Simulation summary

Ga4TeSe2S (No. 156), Ge(Ga) (site 2 of 4), 1 in 16
functional: PET-OMat-S+D3(BJ) (machine-learned potential)
substitution energy E_sub: 1.4 eV

InGaAlAs3, (10-10) film, about 7 Å thick (on the ordered crystal's own axes), with Sb for the outermost As
functional: PBEsol
E_vac − E_VBM: 4.1 eV